Calculated properties

Q: What does r²SCAN give for the (10-14) facet of calcite-type TiBO3?
A: The surface formation energy is 0.96 J m-2.

Q: What does the study of doping limits (r2SCAN, against HSE06's band edges) give for MgIn2Te4 (magnesium indium telluride) (I-4, tetragonal)?
A: The n-type Fermi-level pinning position below the conduction band edge is 0.36 eV, the p-type Fermi-level pinning energy above the valence-band maximum is 0.81 eV and the doping limit (lesser of n-type and p-type) is 0.36 eV.

Task: estimate the an independent-particle absorption spectrum (r2SCAN+U, shifted to HSE06's gap) result for Mg3NiO4 (Pm-3m) (gap: HSE06, wavelength: 589, thickness: 500).
Answer: theoretical absorption onset offset E_onset − Eg 0.40 eV, n at 589 nm 1.85 and optical birefringence at 589 nm 0.000

Q: What does the study of a defect (r2SCAN+rVV10, against HSE06's band edges) give for Ru_Se in NbSe2Cl2 (P-1, triclinic)?
A: The defect formation energy E_f (EF at midgap, most favorable chemical potentials) is 3.69 eV.